YCoNi (Imma, no. 74) by r2SCAN => field gradient Vzz (Ni) -3.49 ×10²¹ V/m², field gradient's asymmetry (Ni) 0.18, quadrupole coupling size (Ni) 13.7 MHz, highest NQR line (Ni) 6.88 MHz
NiFe3Sb2(PO4)6 (R3) by r²SCAN+U => field gradient Vzz (Ni) 0.73 ×10²¹ V/m², field gradient's asymmetry (Ni) 0.00, quadrupole coupling size (Ni) 2.86 MHz, highest NQR line (Ni) 1.43 MHz
C12H12Br2N2Zn (P-1, no. 2) by r²SCAN+rVV10 => field gradient Vzz (Zn) -2.58 ×10²¹ V/m², field gradient's asymmetry (Zn) 0.76, quadrupole coupling size (Zn) 7.61 MHz, highest NQR line (Zn) 2.10 MHz
Na2TlPSe4 (P-421c, no. 114) by r²SCAN+rVV10 => field gradient Vzz (Na) -0.87 ×10²¹ V/m², field gradient's asymmetry (Na) 0.15, quadrupole coupling size (Na) 2.18 MHz, highest NQR line (Na) 1.10 MHz, field gradient Vzz (Tl) -6.05 ×10²¹ V/m², field gradient's asymmetry (Tl) 0.00
PrPS (Pnma, no. 62) by r2SCAN => field gradient Vzz (P) -11.1 ×10²¹ V/m², field gradient's asymmetry (P) 0.67
Y8GeP3S4 (R-3m, no. 166) by r2SCAN => field gradient Vzz (Ge) 0.48 ×10²¹ V/m², field gradient's asymmetry (Ge) 0.00, quadrupole coupling size (Ge) 2.26 MHz, highest NQR line (Ge) 0.376 MHz, field gradient Vzz (P) 0.71 ×10²¹ V/m², field gradient's asymmetry (P) 0.62
Zr3TiN (C2/m, no. 12) by r2SCAN => field gradient Vzz (Ti) 3.61 ×10²¹ V/m², field gradient's asymmetry (Ti) 0.67, quadrupole coupling size (Ti) 21.6 MHz, highest NQR line (Ti) 4.40 MHz, field gradient Vzz (N) -0.50 ×10²¹ V/m², field gradient's asymmetry (N) 0.87
CsAg2MoBr8 (P-1, no. 2) by r²SCAN+U+rVV10 => field gradient Vzz (Cs) 5.37 ×10²¹ V/m², field gradient's asymmetry (Cs) 0.49, quadrupole coupling size (Cs) 0.446 MHz, highest NQR line (Cs) 0.093 MHz, field gradient Vzz (Ag) -4.10 ×10²¹ V/m², field gradient's asymmetry (Ag) 0.25